{"formula": "tetragonal Y2PtAg", "sg": "P4/mmm, #123", "case": "(110) face, film thickness 9.9 Å", "xc": "HSEsol", "work function [eV]": 3.19}